{"compound": "MoWN₂", "space_group": "P3m1", "system": "-3% biaxial strain in the (0001) plane", "method": "TPSS", "DOS within ~0.2 eV of EF [states/eV per atom]": 0.343}
{"compound": "DyMg₂", "space_group": "P6₃/mmc", "method": "DFT (PBEsol)", "DOS within ~0.2 eV of EF [states/eV per atom]": 2.591, "degree of spin polarisation around EF [%]": -70.02, "largest on-site spin moment [μB]": 4.630}